With r²SCAN, we obtain for a (10-10)-oriented surface of NiPdGe (No. 189) (5.4 Å thick) a work function of 4.63 eV.